DFT results

Compound, Symmetry, System, Theory, Remark, Result
rhombohedral YOF, R-3m, Au on Y's site, r2SCAN meta-GGA, this charge state isn't settled, "d_min(Au–O), q = +4 1.95 Å; Au dopant offset from the lattice site at q = +4 0.12 Å; d_min(Au–O), q = +3 1.95 Å; Au dopant offset from the lattice site at q = +3 0.13 Å; d_min(Au–O), q = +1 1.94 Å; Au dopant offset from the lattice site at q = +1 1.00 Å"
LiNbO3-type TaLiO3, -, gold in an interstitial position, r2SCAN meta-GGA, the guest may have taken a host atom's site; this charge state isn't settled, "d_min(Au–O), q = +3 2.15 Å"
YAG (Y3Al5O12), Ia-3d, "Au on Al's site, on the 24d site with 4 O neighbours at a mean 1.77 Å", HSE06 hybrid DFT, this charge state isn't settled, "d_min(Au–O), q = +4 1.91 Å; Au dopant offset from the lattice site at q = +4 1.14 Å; d_min(Au–O), q = +1 1.91 Å; Au dopant offset from the lattice site at q = +1 0.72 Å; d_min(Au–O), q = 0 1.90 Å; Au dopant offset from the lattice site at q = 0 0.76 Å"
rhombohedral TiBaO3, R3m, substitutional gold on the barium site, r2SCAN meta-GGA, -, "d_min(Au–O), q = +3 1.97 Å; Au dopant offset from the lattice site at q = +3 0.96 Å; d_min(Au–O), q = +2 2.09 Å; Au dopant offset from the lattice site at q = +2 0.92 Å; d_min(Au–O), q = +1 2.02 Å; Au dopant offset from the lattice site at q = +1 1.38 Å"